DFT results

[r²SCAN] hexagonal Cu3P: average net Bader charge per Cu atom = 0.25 e, average net Bader charge per P atom = -0.74 e
[r²SCAN+rVV10] C8H18N4O5 [C2]: average net Bader charge per C atom = 0.55 e, average net Bader charge per H atom = 0.26 e, average net Bader charge per O atom = -1.07 e, average net Bader charge per N atom = -0.96 e
[r²SCAN+rVV10] Y6SnSb2 (yttrium tin antimonide) [P-62m]: average net Bader charge per Y atom = 1.21 e, average net Bader charge per Sn atom = -2.74 e, average net Bader charge per Sb atom = -2.26 e
[r²SCAN+U] Bi2NiHfO6 (bismuth nickel hafnium oxide) [P21/c]: average net Bader charge per Bi atom = 1.94 e, average net Bader charge per Ni atom = 1.35 e, average net Bader charge per Hf atom = 2.66 e, average net Bader charge per O atom = -1.31 e
[r²SCAN] intermetallic Li2AuSn [F-43m]: average net Bader charge per Li atom = 0.86 e, average net Bader charge per Au atom = -1.47 e, average net Bader charge per Sn atom = -0.25 e
[r²SCAN] WAs2 (tungsten arsenide) [Cmc21]: average net Bader charge per W atom = 0.83 e, average net Bader charge per As atom = -0.41 e
[r²SCAN] intermetallic Sr2Pd6GaSn [C2/m]: average net Bader charge per Sr atom = 1.45 e, average net Bader charge per Pd atom = -0.60 e, average net Bader charge per Ga atom = 0.36 e, average net Bader charge per Sn atom = 0.36 e
[r²SCAN] intermetallic HfCo4Rh [F-43m]: average net Bader charge per Hf atom = 1.67 e, average net Bader charge per Co atom = -0.23 e, average net Bader charge per Rh atom = -0.73 e